| compound | space group | system | functional | remark | result |
|---|---|---|---|---|---|
| SnGeSi | C2/m | - | PET-OMat-S (machine-learned potential) | - | E_f 0.08 eV/atom |
| Zn2HgTe3 | I2_12_12_1 | - | HSE | - | calculated band gap Eg 0.39 eV |
| InNiSn | P4_2/mmc | - | PET-OMat-S (machine-learned potential) | - | GH 21.19 GPa; Young's modulus (Voigt–Reuss–Hill average) 58.11 GPa; single-crystal elastic constant C11 105.3 GPa; single-crystal elastic constant C12 54.53 GPa; single-crystal elastic constant C13 57.98 GPa; single-crystal elastic constant C33 127.2 GPa |
| SiTeS | I212121 | - | LDA | - | E_f -0.34 eV/atom |
| CaRhP | P6_3/mmc | in the CaAuP lattice | HSE | - | density of states N(E) averaged over approximately EF ± 0.2 eV 0.485 states/eV per atom; highest spin magnetic moment among all atomic sites 0.000 Bohr magnetons |
| ZrSnTe4 | P3m1 | - | rVV10 | - | cell volume per atom 33.0 Å^3/atom |
| Ba3Mg3AsN2H3 | R3 | - | GGA-PBEsol | - | single-crystal elastic constant C33 46.39 GPa; single-crystal elastic constant C44 35.08 GPa; ν (Hill average) 0.252; polycrystalline P-wave velocity 4.206 km/s; vt (polycrystal) 2.422 km/s; θD^el 303.5 K |
| ordered Mg0.5Cd0.5SnSb2 | I-4 | - | r²SCAN | - | theoretical density 5.127 g/cm^3; average nearest-neighbor distance ⟨dNN⟩ 2.825 Å; length of lattice vector a 6.565 Å; lattice parameter c 12.94 Å; average of the 4 shortest interatomic distances from the Sb site 2.829 Å |
| AuVO3 | Cm | - | GGA-PBEsol | - | average of the 4 shortest interatomic distances from the Au site 2.557 Å |
| MgNbPt2 | P4/mmm | - | HSE | doubtful: it includes the strain energy of another functional's geometry | E_f -0.87 eV/atom |
| Fe2PtPd | P4/mmm | biaxially strained by +1.6% in the (001) plane | r²SCAN | - | strain perpendicular to the (001) plane -1.599 % |
| MgZnPbSnS4 | P2/m | +2.4% axial strain along [010] at fixed cross-section | r²SCAN | without LO-TO splitting | highest phonon wavenumber at q = 0 (without LO–TO splitting) 260 1/cm |
| Na2InPS4 | I-42m | - | r²SCAN | - | E_f -0.82 eV/atom |
| RbAuF4 | Immm | - | r2SCAN+D3(BJ)-ATM | - | highest Γ-point phonon frequency of the simulation cell 593.0 1/cm |
| LuZnSn2 | P4/nmm | - | r²SCAN | - | E_f -0.38 eV/atom |
| TlGaCl3F3 | P1 | - | r²SCAN | - | highest Γ-point phonon frequency of the simulation cell 525.7 1/cm; mixing energy relative to TlGaF6 and TlGaCl6 in the R-3 structure 32.73 meV atom⁻¹ |